crystal & space group & method & remark & ΔH$_f$ [eV atom⁻¹] \\
\hline
NaCdP & P63/mmc & vdW-DF & - & -0.35 \\
Sc$_2$InN & P6$_3$/mmc, hexagonal & PET-OMat-S (machine-learned potential) & - & -1.21 \\
La6Zn4AlIn & I4/mmm & OFR2 & doubtful: it includes the strain energy of another functional's geometry & -0.36 \\
Na$_7$TaO$_6$ & R3, rhombohedral & RPA@r²SCAN & - & -1.98 \\
CaMg$_2$P$_2$ & P$\bar{3}$m1, trigonal & PET-OMAD-S (machine-learned potential) & - & -0.97 \\
CaPdAu$_6$ & I4/mmm, tetragonal & DFT-PBEsol & - & -0.30 \\
MgNi & P4/mmm & MS2 & - & -0.07 \\
Au$_2$AgCuIn$_2$ & C2, monoclinic & r²SCAN-L & doubtful: it includes the strain energy of another functional's geometry & -0.05 \\
SrCaAl$_4$O$_8$ & F$\bar{4}$3m, cubic & DFT-PBEsol & - & -2.91 \\
ZnMn$_4$S$_2$Te$_3$ & R3m, rhombohedral & DFT-r2SCAN & - & -0.71 \\
RbVSe$_2$ & I$\bar{4}$m2, tetragonal & SevenNet-0 (machine-learned potential) & - & -0.83 \\
PbSi6C & P-42m & DFT (LDA) & - & 0.38 \\
La2PdSi & Amm2 & DFT-HSE06 & - & -0.88 \\
W2Co3Cu & R-3m & DFT-r2SCAN & doubtful: the cells may be in different spin or electronic states, so their differences needn't come from the stated change & 0.13 \\
Mg$_3$Cd$_2$HgSe$_6$ & P3m1, trigonal & PET-MAD-S 1.6 (machine-learned potential) & - & -1.03 \\
PtPd & P-6m2 & DFT-HSE06 & - & 0.00 \\